A Na_Ga center in cubic gallium arsenide (charge -1, spin 1/2, about C3v symmetry, nucleus: Ga with 4 As at 2.44 to 2.46 Å, 2.44 Å from the atom with the most spin, mean of 3 alike) was studied in DD-PBE0 on HSE06 geometries, where its net spin on the atom (in its Voronoi cell) equals 0.003 electrons. Within r2SCAN on HSE06 geometries, a Tc_Ti center in rutile (titanium dioxide) (charge -1, spin 1, about D2h symmetry, nucleus: Tc with 6 O at 2.00 to 2.05 Å, part of the defect and with the most spin) is found to have a net spin on the atom (in its Voronoi cell) of 1.661 electrons.